DFT results

| Formula | Symmetry | Method | net spin moment [μ_B/atom] |
|---|---|---|---|
| weberite-type La3TaO7 | Cmcm | r2SCAN meta-GGA | 0.0 |